Task: estimate the DFT-r2SCAN result for K2AgOBr (P4/mmm).
Answer: bulk elastic modulus 33 GPa

Q: What does DFT-PBEsol give for Y2RuNiZn intermetallic (Imm2)?
A: The bulk elastic modulus is 106 GPa.

Task: estimate the vdW-DF3-opt1 result for scandium lead hafnium oxide (Sc2PbHfO6) (R3).
Answer: bulk elastic modulus 153 GPa

Q: What does PET-OMAD-S (machine-learned potential) give for damiaoite (In2Pt)?
A: The bulk elastic modulus is 99 GPa.

Q: What does PET-OMAD-S+D3(BJ) (machine-learned potential) give for Al2Ga2As3Sb (C2)?
A: The bulk elastic modulus is 66 GPa.

Task: estimate the PET-OMat-S (machine-learned potential) result for manganese gallium carbide (Mn2GaC) (C2/m).
Answer: bulk elastic modulus 148 GPa

Q: What does DFT-PBEsol give for Ca2Pt3Ag (R-3m)?
A: The bulk elastic modulus is 128 GPa.

Q: What does PET-MAD-S 1.6 (machine-learned potential) give for CdAg2GeS2TeSe (P1)?
A: The bulk elastic modulus is 45 GPa.